## ScGa₂N₃ [P3m1]
PET-OMAD-S (machine-learned potential) results
lowest ω_opt(Γ) (< 0 if imaginary): 101.4 cm^-1